| formula | space group | system | theory | workfunction [eV] | experimental value |
|---|---|---|---|---|---|
| alpha-boron | R3̄m, no. 166 | (0001) face, top layer B, then B and B | r²SCAN | 6.00 | B (amorphous): work function 4.45 eV |